V_O defect in the interface region of HfO2 on Si(001), 6.5 Å into the amorphous HfO2 from interface 1, the upper (001) face of Si against HfO2, total charge 0, reaction: the O vacancy + H2 → 2 H on its cations
functional: HISS
remark: one path at one site in one model; the H2 is bound to the site; not checked against measurements
final-state energy relative to the isolated neutral site and gas-phase H2: -1.43 eV

regular bond between Al and O near the interface of amorphous Al2O3 on (001) SnO, 0.4 Å into the amorphous Al2O3 from interface 1, total charge 0, reaction: Al-O + H2 → Al-H + H-O
functional: HISS
remark: one path at one site in one model; an end point may not be fully relaxed; may include a change elsewhere in the stack; the products have a lower arrangement; not checked against measurements
final-state energy relative to the isolated neutral site and gas-phase H2: 1.02 eV